compound	case	functional	remark	shortest distance from the molecule's C to an inhibitor's H [Å]	height of the precursor's Mo above the undisturbed layer's top heavy atom [Å]	net Bader charge of the adsorbed molecule [e]
amorphous Al₂O₃ with 7.2×10¹⁴ OH/cm²	Mo(CO)6 adsorbed on a full inhibitor layer of 1-octanethiol (bound by OctSH + OH* → C8H17S* + H2O; 4.5 per nm²), less one molecule per cell,, simulation cell cross-section 1.11 nm²	r2SCAN+rVV10	one patch of a glass that a learned potential made; the slab has a lower form	2.57	1.3	-0.03